DFT results

Within SCAN, BaMg2Zn (space group R3m) (remark: doubtful: it includes the strain energy of another functional's geometry) is found to have an enthalpy of formation of -0.1 eV/atom. Within HSE06, Si5C2Ge2Sn (space group R3m) is found to have a theoretical energy band gap of 0.0 eV. Li2 P1 Rb1 S4 (space group I-42m) was studied in PBEsol, where its enthalpy of formation equals -1.0 eV/atom. O8 Pb1 Rb2 Se2 (space group R-3m) was studied in MACE-MPA-0 (machine-learned potential), where its incompressibility equals 29 GPa. Within PBEsol+D3(BJ), Cd2 Hg1 Se6 Zn3 (space group P3m1) (in the Cd2HgZn3S6 lattice) is found to have a theoretical lowest direct band-gap energy E_dir of 0.507 eV. Within SevenNet-0 (machine-learned potential), Al1 Rb1 S2 (space group Ama2) is found to have a VRH shear modulus G of 4.47 GPa, a Hill Young's modulus E_H of 12.18 GPa, a Hill-averaged Poisson ratio of 0.361, a longitudinal wave velocity of the polycrystalline aggregate of 3.062 km/s, a transverse acoustic velocity v_T in polycrystalline form of 1.429 km/s and a θ_D from the mean sound velocity of 148.7 K. Within r2SCAN+D3(BJ), CsLi2SbBr6 (space group R-3) (remark: without LO-TO splitting) is found to have a highest-frequency Γ mode without LO–TO splitting of 267 cm⁻¹. Within HISS, Al5 Cu1 Zr1 (space group P4/mmm) is found to have a density of states within about 0.2 eV of the Fermi energy of 0.407 states/eV per atom. Within r2SCAN, Sc2TiN (space group Immm) (on the lattice of Sc2ZrN) (remark: without LO-TO splitting) is found to have a highest-frequency Γ mode without LO–TO splitting of 516 cm⁻¹. Lu1 O8 Sc1 V2 (space group I-4m2) was studied in CHGNet 0.3.0 (machine-learned potential), where its mean atomic volume equals 13 Å³ per atom. Ca6 Hf1 S3 Se5 (space group Fmm2) was studied in PBEsol, where its enthalpy of formation equals -2.0 eV/atom. Within HSE06, LaAgO3 (space group Ama2) (on the lattice of LaCuO3) is found to have a theoretical lowest direct band-gap energy E_dir of 2.954 eV. NaLuO2 (space group P63/mmc) (+1% uniaxial strain along [1-100]) was studied in r2SCAN (remark: without LO-TO splitting), where its highest-frequency Γ mode without LO–TO splitting equals 516 cm⁻¹. Within LDA, Be1 Se2 (space group C2/m) is found to have a density of states within about 0.2 eV of the Fermi energy of 0.225 states/eV per atom and a mean Fermi speed of 4.388 10⁵ m/s. Within LDA, Ca2LaRuO6 (space group P-1) (remark: not the ground state) is found to have a net magnetization of 0.3 Bohr magnetons per atom. Within PBEsol, Ti2Al5 (space group C2/m) is found to have a mean atomic volume of 16 Å³ per atom.